DFT results

A Ga atom occupying a Cd lattice site (site 4 of 4) in monoclinic Cd4MgSe3Te2 [Cm, no. 8] (1 in 12) was studied in DFT (PBEsol) (remark: doubtful), where its substitution energy equals 0.8 eV.